Compound & Case & Method & Remark & E_des [eV] \\
\hline
otherwise clean α phase of the c(4×4) reconstruction of GaAs(001) & reaction C2H5* → C2H5(g) (desorption of a radical) at a surface Ga atom, a neighbouring As bears nothing, the dimer is the middle one of its block, 1.28 nm² cell & rev-vdW-DF2//r2SCAN+rVV10 & not checked against measurements & 1.83 \\
otherwise clean AlAs(001)-c(4×4)β & reaction C2H5* → C2H5(g) (desorption of a radical) at a surface As atom, a neighbouring As bears nothing, the dimer is the middle one of its block, 1.28 nm² cell & r2SCAN+rVV10 & not checked against measurements & 1.20 \\